Calculations on L12 Fe$_{3}$Ni(111) in Pm$\bar{3}$m (6.0 Å thick layer) with PET-OMat-S (machine-learned potential) yield a surface formation energy of 2.22 J m⁻².